DFT results

rhombohedral Ga$_{4}$Al$_{3}$N$_{2}$As$_{5}$ [R3m]
functional: PET-OMAD-S (machine-learned potential)
shear modulus (Hill average): 27.89 GPa
Young's modulus (Hill average): 75.03 GPa
elastic constant C11: 108.5 GPa
elastic constant C12: 76.46 GPa
elastic constant C13: 45.68 GPa
elastic constant C33: 177.0 GPa

tetragonal HfZrAg [P4/nmm]
functional: r²SCAN
density of states within about 0.4 eV of the Fermi level: 0.585 states/eV per atom
energy relative to the P4/mmm order: 0.620 meV/atom

orthorhombic CaPdIn$_{4}$ [Cmcm]
functional: PET-OMat-S (machine-learned potential)
energy of formation: -0.45 eV/atom

tetragonal CdPbSeTe [P4/nmm]
functional: HSE
calculated smallest direct gap: 1.603 eV

hexagonal RbTlSc$_{2}$Te$_{4}$ [P$\bar{6}$m2]
functional: r²SCAN
energy of formation: -1.29 eV/atom

monoclinic K$_{2}$TaNbO$_{6}$ [Cm], +1% uniaxial strain along [001]
functional: r2SCAN+D3(BJ)-ATM
mean electron mass: 0.65 m_e

NbW5Mo [Fmm2], +2% biaxial strain in the (010) plane
functional: PET-OMat-S (machine-learned potential)
energy relative to the unstrained cell: 17.00 meV/atom
mean in-plane stress, positive in tension: 8.079 GPa

triclinic Sb$_{4}$As$_{2}$SeS$_{2}$ [P$\bar{1}$], P-1 order
functional: MS-B86bl
remark: doubtful: it includes the strain energy of another functional's geometry
energy relative to the C2/m order: 1.728 meV/atom

rhombohedral Zn$_{4}$STe$_{3}$ [R3m]
functional: HSEsol
calculated band gap: 1.30 eV

monoclinic RuSe$_{4}$ [C2/m]
functional: r²SCAN
calculated band gap: 0.00 eV

Hf2SnV2Se10 [P-3m1]
functional: HSE
calculated band gap: 0.00 eV

triclinic ZrTi$_{2}$Pt$_{2}$NiGe$_{3}$ [P1], P1 order with 56% unlike pairs
functional: r²SCAN
energy of formation: -0.92 eV/atom